DFT results

HSE06 predicts that a Tl$_\text{Al}$ center (site 2 of 2) in tetragonal ordered Sc$_{3}$In$_{0.25}$Al$_{0.75}$ (P4/mmm) (1 in 6) has a substitution energy of 0.13 eV.